a shorted capacitor of wurtzite Al0.67Sc0.33N (0001) between Pt(111) electrodes, 8 cation planes thick, ordered alloy with zigzag chains of the rarer cation, fcc Pt strained to fit the film, abrupt single-domain model, with Ti in place of the metal of the electrode's first plane at its top interface, polarized away from the top interface, at the interface that the polarization points toward; r2SCAN+rVV10 (remark: not checked against measurements; an electrode reconstructed); areal density of contacts from the film's Al to the electrode's Pt 7.2 per nm²; shortest length of contacts from the film's Al to the electrode's Pt 2.50 Å; mean length of contacts from the film's Al to the electrode's Pt 2.52 Å; areal density of contacts from the film's Sc to the electrode's Pt 14.5 per nm²; shortest length of contacts from the film's Sc to the electrode's Pt 2.70 Å; mean length of contacts from the film's Sc to the electrode's Pt 3.10 Å